Computed values

Calculations on the reaction Hf-O + HBr → Hf-Br + H-O of one molecule with one Hf-O bond in HfSiO₄ in the amorphous state (at a typical 2.11 Å Hf–O bond (attacked Hf with CN = 6 to O, leaving O bound to 1 Si + 2 Hf, angles 92° and 135° to the bond), initial state with the molecule next to it) with r2SCAN+rVV10 (remark: a learned potential made the glass) yield a net charge on the attacked Hf by Bader partitioning of 2.68 e, a Bader effective charge of the departing O atom of -1.50 e, a Bader charge of the bromine from the molecule of -0.11 e and an atoms-in-molecules (AIM) net charge of the transferred hydrogen of 0.16 e.